Crystal; Space group; System; Functional; Remark; Result; experiment
tetragonal Ge2 Ir1 Ni1 Pd2; P4/nmm; (100) slab, 7.4 Å thick film; PBEsol; -; WF 4.80 eV; -
Hf3ZrO8; P1; neutral Hf vacancy (site 1 of 3), 24-atom cell; PBE; -; "net spin magnetization integrated over the cell 4 μB; largest local magnetic moment (spin contribution) 0.624 μB"; -
trigonal Hf1 Se1 Te1; P3m1; 2D sheet, 3 monolayers; r2SCAN; -; electronic DOS in a window of about ±0.2 eV centered on the Fermi energy 0.144 states/eV per atom; -
GaAlBi2; P-4m2; Sn substituting for Ga, 1 in 8; PBEsol; doubtful; energy of substitution 0.23 eV; -
cubic As1 Br3 Sr3; Pm3̄m; -; LAK; -; hole effective mass (harmonic mean over directions) 0.446 m_0; -
orthorhombic Si2 Ti1 V1; Pmmm; neutral antisite Ti on the vanadium sublattice (Ti_V), 32-atom supercell, elemental reference states; PET-MAD-S 1.6 (machine-learned potential); -; formation energy -0.46 eV; -
orthorhombic SiO₂ (silica); Pna2₁; (100) slab, 10.3 Å thick film; PBEsol; doubtful: it includes the strain energy of another functional's geometry; surface energy 2.01 J/m^2; SiO2 (amorphous): mean surface energy 0.259 J/m² (296 K, surface enthalpy, dried precipitated silica gel, heat of solution calorimetry)
gamma-molybdenum monocarbide; P6̄m2; (112̄0) slab, 8.8 Å thick film; PBEsol; -; electronic DOS in a window of about ±0.2 eV centered on the Fermi energy 0.472 states/eV per atom; -
orthorhombic C3 Ge1 Si4; Pmm2; neutral Ge vacancy defect (VGe), supercell size: 32 atoms; r2SCAN; -; "average displacement of first-nearest-neighbor atoms away from the defect site -0.219 Å; maximum atomic displacement in the host lattice 0.376 Å"; -
hexagonal N8 Si3 Ti3; P6̄; Ga substituting for Si (GaSi), 1 out of 9; PBE; doubtful: the moment doesn't fit the electron count, so bands are partly filled on this k-mesh; "net spin magnetization integrated over the cell 0.708 μB; largest local magnetic moment (spin contribution) 0.150 μB"; -
rhombohedral Al4 Cu1 Pt1; R3̄m; neutral C interstitial (Cᵢ), 24-atom supercell, elemental reference states; r2SCAN; -; formation energy 2.40 eV; -
monoclinic Al1 Cu2 In1 O4; C2/m; -; PBEsol; doubtful; hole effective mass (harmonic mean over directions) 2.953 m_0; -
trigonal C5 Si4 Sn1; P3m1; B substituting for C (BC) (site 1 of 5), doped with 20% boron; PBE; doubtful; "net spin magnetization integrated over the cell 0.319 μB; largest local magnetic moment (spin contribution) 0.091 μB"; -
orthorhombic Bi1 Ca2 Nb1 O6; Amm2; -; PBEsol; -; "calculated widest gap in the density of states around EF 3.146 eV; calculated energy separation between the highest filled and lowest empty states 3.146 eV"; -
zinc-blende GaP; F-43m; neutral P vacancy, 32-atom cell, Ga-rich; MACE-MPA-0 (machine-learned potential); -; formation energy 1.65 eV; -
La3Ag4Sn4; C2/m; Y substituting for La (6-fold site), 1 in 9; PBEsol; -; energy of substitution 0.27 eV; -